## CaTa$_2$O$_6$ (P4/mmm)
HSE results
computed min. direct gap: 4.297 eV

## LT-ZrMo$_2$O$_8$
HSE results
computed min. direct gap: 4.787 eV

## InGa$_3$Te$_3$S (P3m1), (0001) biaxial strain, ε = -1%
HSE06+D3 results
computed min. direct gap: 1.489 eV
strain energy: 1.929 meV atom⁻¹
average in-plane stress (σ$_{xx}$ + σ$_{yy}$)/2 (tensile > 0): -0.944 GPa

## GaAlN2 (P3m1)
HSE results
computed min. direct gap: 4.224 eV

## Al3PAsSb (P3m1)
HISS results
computed min. direct gap: 1.608 eV
hole effective mass m$_h$* harmonically averaged over directions: 0.305 mₑ

## Cs$_2$RbIrO$_6$ (Fm$\bar{3}$m)
PBEsol0 results
computed min. direct gap: 2.234 eV

## wurtzite GaN, sheared by +6.75% between the [11$\bar{2}$0] and [1$\bar{1}$00] axes
LDA results
computed min. direct gap: 1.881 eV
experiment: unstrained GaN (P63mc): band gap 3.4 eV (bulk)

## TiSi$_2$C$_3$ (P3m1)
HSE results
computed min. direct gap: 2.058 eV

## Sr$_4$ZrPb$_3$O$_{12}$ (P$\bar{1}$)
LDA results
computed min. direct gap: 1.415 eV

## SrSnF$_6$ (Fm$\bar{3}$m)
AM05+SOC results
computed min. direct gap: 5.837 eV

## HfSnO4 (Cmmm), -4.5% biaxial strain in the (001) plane, other dimensions held
GGA-PBEsol results
computed min. direct gap: 2.962 eV

## Cd2Hg2S3Se (Pmm2)
DD-RSH-CAM results
computed min. direct gap: 1.239 eV